Simulation summary

Heusler SnCo2Sc, -1.5% isotropic strain within the (001) plane; DFT-PBEsol; net magnetization 0.3 μB/atom; vs measured: unstrained SnCo2Sc (Fm-3m): saturation moment per atom = 0.255 μB (at 4.2 or 5 K)